DFT results

WTaC (P3m1), keeping the TaNbC lattice; DFT-PBEsol; resistivity ρ at 300 K 13.3 μΩ cm
bcc Na, -0.5% biaxial strain parallel to (110); DFT-PBEsol; resistivity ρ at 300 K 3.5 μΩ cm; vs observed: unstrained Na (Im-3m): resistivity = 4.2 μΩ cm (DC)
L12 PdCu3 (Pm-3m), -0.8% biaxial strain in the (001) plane; DFT-PBEsol; resistivity ρ at 300 K 2.6 μΩ cm
rocksalt ZrN (Fm3̄m); DFT-r2SCAN; resistivity ρ at 300 K 14.7 μΩ cm; vs observed: resistivity = 21 μΩ cm (fcc)